DFT results

Q: What does PBEsol give for ReCoSi (space group P-62m, no. 189)?
A: The heat of formation is -0.39 eV per atom.

Q: What does PET-OMAD-S (machine-learned potential) give for YSc$_{2}$As$_{3}$ (space group I4/mmm, no. 139)?
A: The heat of formation is -1.45 eV per atom.

Q: What does PET-OMat-S (machine-learned potential) give for YRu$_{4}$Si$_{6}$ (space group I-42m, no. 121)?
A: The heat of formation is -0.52 eV per atom.

Q: What does LDA give for PbSn4Se5 (space group C2/m) (remark: doubtful: it includes the strain energy of another functional's geometry)?
A: The heat of formation is -0.43 eV per atom.

Task: estimate the PBEsol result for Al$_{3}$B$_{2}$Sb$_{5}$ (space group I-4m2, no. 119).
Answer: heat of formation 0.23 eV per atom

Q: What does rSCAN give for Hf$_{3}$Pt$_{4}$ (space group I4/mmm, no. 139) (remark: doubtful: it includes the strain energy of another functional's geometry)?
A: The heat of formation is -1.06 eV per atom.

Q: What does r²SCAN+rVV10 give for AgIr2Cu21 (space group P2/m) (remark: doubtful: it includes the strain energy of another functional's geometry)?
A: The heat of formation is 0.07 eV per atom.

Q: What does HSE06 give for VNb (space group Pmm2) (remark: doubtful: it relaxed to a cell whose proportions differ from the given one's by over 8%)?
A: The heat of formation is 0.07 eV per atom.